Calculated properties

argutite (GeO2), mercury replacing germanium, spin magnetic moments of 2 and 1 μB in charge states 0 and -1, respectively by DFT-HSE06 (remark: such values missed their lab check) → E(q = 0, Req of q = -1) − E(q = 0, Req of q = 0) 0.81 eV, mean number of phonons emitted (Huang–Rhys factor) on relaxing in charge state 0 from the charge -1 geometry 11, effective phonon energy at charge 0, 0/-1 configuration coordinate 62 meV, E(q = -1, Req of q = 0) − E(q = -1, Req of q = -1) 0.86 eV, mean number of phonons emitted (Huang–Rhys factor) on relaxing in charge state -1 from the charge 0 geometry 12, effective phonon energy at charge -1, 0/-1 configuration coordinate 66 meV
Zn-on-Si substitutional defect near the amorphous SiO2/amorphous InGaZnO4 heterointerface, a-SiO2 side, 2.3 Å from interface 1, site with 4 O nearest neighbors by DFT-HSE06 (remark: one site in one model; includes a wider rearrangement of the stack; involves a charge at which the stack's own anions bond to each other; not converged with the cell's size; this method missed its lab check) → defect level (+1/0) above EV of a-SiO2 1.93 eV, E_CBM(a-SiO2) − ε(+1/0) 5.54 eV, defect level (0/-1) above EV of a-InGaZnO4 2.39 eV, E_CBM(a-InGaZnO4) − ε(0/-1) 0.23 eV, defect level (0/-1) above EV of a-SiO2 2.92 eV, E_CBM(a-SiO2) − ε(0/-1) 4.55 eV
gas-phase oxygen transfer Rh(EtCp) + N2O → RhO(EtCp) + N2 by transition-state theory with Eckart tunneling on ωB97M-V//ωB97X-D3(BJ) (remark: this method missed its lab check on rates; needs a change of spin, so may be far slower; overstated, as the saddle lies below the reactants; a far lower saddle may exist) → triplet-channel log₁₀[k∞(100 °C)/(cm³ molecule⁻¹ s⁻¹)] -9.5, triplet-channel log₁₀[k∞(200 °C)/(cm³ molecule⁻¹ s⁻¹)] -10.0, triplet-channel log₁₀[k∞(300 °C)/(cm³ molecule⁻¹ s⁻¹)] -10.5, triplet-channel log₁₀[k∞(400 °C)/(cm³ molecule⁻¹ s⁻¹)] -11.0
Si0.5Ge0.5(100)-2×1 passivated with one chlorine atom per dimer atom, one impact of a neutral 25 eV Xe atom, incident along the surface normal, aim point 0.1 Å from the topmost Si, trajectory 0.64 Å from Cl (1.9 Å above the top) and 0.10 Å from a top Si, T = 0 K, depth measured down from the topmost host atom (negative above) by r2SCAN molecular dynamics (remark: one trajectory, not a mean) → projectile depth at 63.2 fs -2.79 angstrom, projectile depth at 82.7 fs -2.17 angstrom, projectile depth at 210.9 fs -0.19 angstrom, projectile depth at 336.9 fs -1.32 angstrom, projectile depth at 456.9 fs -3.09 angstrom, projectile depth at 612.9 fs -5.63 angstrom
a-InGaO (In:Ga = 1:5), O atom (bonded to 1 In and 2 Ga; 2.85 Å from the defect) (the lower in coupling of 2 such) at an O vacancy holding two H (charge +2; as one H on metal and a hydroxyl; the missing O was bonded to 3 Ga; nearest metals Ga at 1.9 Å, Ga at 1.9 Å, Ga at 3.1 Å, Ga at 3.8 Å and Ga at 3.9 Å) by DFT-r2SCAN (remark: such values missed their lab check; a learned potential made the glass) → nuclear quadrupole coupling constant C_Q of ¹⁷O 4.84 MHz, EFG asymmetry parameter η 0.85
GaAs, silicon replacing arsenic neighboring silicon replacing arsenic, charge -1, spin 1/2, about C2v symmetry, nucleus: Ga with 1 Si at 2.41 Å and 3 As at 2.46 to 2.49 Å, 2.41 Å from the atom with the most spin, mean of 2 alike by r2SCAN on HSE06 geometries (remark: probably depends on the cell's size; the isotropic part lacks core polarization; in a test radical the isotropic part was over 25% off the all-electron value) → isotropic hf interaction constant a of ⁶⁹Ga 49.9 MHz, dipolar hyperfine coupling T(⁶⁹Ga) (A∥ = A_iso + 2T) 13.2 MHz
a-InGaO (In:Ga = 1:2), O atom (of a hydroxyl; neighbours Ga at 1.86 Å (which has 4 O), Ga at 1.88 Å (5 O); H at 0.994 Å; 0.99 Å from the defect) at interstitial H (charge +1; as a hydroxyl; nearest metals Ga at 2.5 Å, Ga at 2.6 Å, Ga at 2.8 Å, Ga at 2.9 Å and In at 3.1 Å), spectral broadening 1 eV, measured ZnO peak used as the energy calibration standard by r2SCAN with half a core hole (remark: such values missed their lab check; a learned potential made the glass; includes a lasting rearrangement of the glass) → O K-edge onset energy (σ = 0.25 Mb) 534.71 eV, centre of gravity of the oxygen K-edge X-ray absorption spectrum over 528–548 eV 540.73 eV, oxygen K-edge absorption peak energy (1st of 3 peaks) 536.6 eV, E_peak (O K-edge XAS, 2nd of 3 peaks) 539.8 eV, photon energy at the 3rd of 3 O K-edge absorption maxima 541.9 eV
gaseous NiH(dmamp), name: (1-dimethylamino-2-methyl-2-propoxo)hydridonickel by G0W0@ωB97X-D3(BJ)//ωB97X-D3(BJ) (remark: not checked against measurements) → binding energy of occupied level 25, counted from the highest, with levels of like energy grouped 13.8 eV, binding energy of occupied level 26, counted from the highest, with levels of like energy grouped 14.5 eV, binding energy of occupied level 27, counted from the highest, with levels of like energy grouped 14.6 eV, binding energy of occupied level 28, counted from the highest, with levels of like energy grouped 14.6 eV, binding energy of occupied level 29, counted from the highest, with levels of like energy grouped 14.7 eV, binding energy of occupied level 30, counted from the highest, with levels of like energy grouped 15.2 eV
Ni–ligand bond scission in Ni(CH3CH(CH3)NC(CH3)NC(CH3)CH3)* forming Ni* and CH3CH(CH3)NC(CH3)NC(CH3)CH3* on NiAl(100) with Al termination by optB88-vdW//rev-vdW-DF2 (remark: this method puts whole depositions too far uphill) → ΔE of reaction with adsorbates at infinite separation -0.32 eV
adsorbate-free Ni(111), band of the symmetric Ni-Mo stretch of Mo bonded to Cl, three Ni and two O (mixed with the motion of the slab's own bonds; one mode per cell) at the reacting site after the step MoO2Cl2 → MoO2Cl* + Cl*, cell area 0.8 nm² by DFT-PBEsol (remark: such values missed their lab check in r2SCAN+rVV10; the product may have lower forms) → wave number (harmonic) 305 cm^-1
2H-MoS2 (P63/mmc), Nb on Mo's site next to O on S's site, 2H polytype, at the measured lattice, charge -1, atom: Nb with 1 O at 2.08 Å and 5 S at 2.44 to 2.45 Å, part of the defect by r2SCAN ΔSCF (remark: such values missed their lab check, which had only other elements) → Nb 3d XPS chemical shift vs. Nb on the Mo site (q = -1) 0.24 eV, initial-state contribution to the Nb 3d core-level shift relative to substitutional Nb on the Mo site in charge state -1 0.22 eV, Nb 3d XPS shift due to final-state effects (referenced to niobium substituting for molybdenum in the -1 charge state) 0.02 eV
adsorbed AlCl3 on Al-terminated RuAl(100) carrying 16.7 pre-adsorbed O per nm², surface cell area 1.07 nm² by rev-vdW-DF2 (remark: the surface itself rearranges; the layer rearranges into a lower form than its reference; it may split as it lands; the layer has a lower arrangement that the search missed) → shortest adsorbate-surface Al-Al bond length 3.09 angstrom, minimum adsorbate–surface Cl–Al distance 2.27 angstrom, maximum Al-Cl bond length within the adsorbate 2.33 angstrom